the CFI polymorph of SiO2 under 0.7 bar at 310 K (20% Xe in Kr, desorption at 0.02 bar) was studied in VASP (rev-vdW-DF2), where its working capacity ΔN equals 0.264 mmol/g and its desorption percentage equals 78.9 %. Within VASP (PBE-TS), LAU-type GaPO4 (380 K, 3 bar) (5% Cl2, bal. N2, swing to P_low = 0.02 bar) is found to have a working capacity ΔN of 0.221 mmol/g. Within VASP (PBE-D3), cancrinite-type AlPO4 at 8 bar and 365 K (5% Cl2, bal. N2, swing to P_low = 0.02 bar) is found to have a working capacity ΔN of 0.527 mmol/g. BPO4 with the ATS framework at 470 K and 1 bar (10% SF6, bal. N2, swing to P_low = 0.02 bar) was studied in our DFT code (PBE-D4), where its working capacity ΔN equals 0.323 mmol/g and its desorption percentage equals 64.3 %.